[RPBE on r²SCAN geometries] AuAl2 [Fm-3m], substitutional K on the Al site (remark: not checked against measurements; may not be converged with the cell's size): solution energy (against bulk K and bulk Al) = 3.20 eV
[TASK] aluminum on the silicon site near the interface of SiO2 on polar-face Al0.25Ga0.75N, 3.7 Å inside a-SiO2, from interface 1, the metal face (0001) of Al0.25Ga0.75N against SiO2, at a 4-fold O-coordinated site (remark: one site in one model; shallow levels aren't counted): stable charge across the gap of Al0.25Ga0.75N = -1 e
[harmonic transition-state theory on rev-vdW-DF2] Si2Cl6* → SiCl2SiCl3* + Cl* on the Si-terminated NbSi2(10-12) surface with 3.9 CH3O/nm² preadsorbed, simulation cell of 1.53 nm² in the surface plane (remark: this method missed its lab check on clean surfaces' barriers; the surface itself rearranges; the layer rearranges into a higher form than its reference, and a lower one may exist; an adsorbed state may be short-lived; may be too fast, as any rise to the separated fragments isn't counted): log10 of the forward rate constant in s⁻¹ (200 °C) = 6.4, log10 of the forward rate constant in s⁻¹ (300 °C) = 7.5, log10 of the forward rate constant in s⁻¹ (400 °C) = 8.3
[RPBE//rev-vdW-DF2] step CH3OH* + O* → CH3O* + OH* on Mo(110) with a preadsorbed O coverage of 10.7 nm⁻², simulation cell of 1.12 nm² in the surface plane (remark: not checked against measurements; the layer rearranges into a lower form than its reference; the layer has a lower arrangement that the search missed): reaction energy (each species adsorbed separately) = -0.48 eV